Simulation summary

rhombohedral Pt-Co compound PtCo (#166), in the PtRu lattice | DFT (LDA) | magnetic moment 1.1 Bohr magnetons per atom [lab value: unstrained PtCo (L1_0, P4/mmm): saturation moment per atom = 0.95 μB (sample only partially ordered, neutron diffraction)]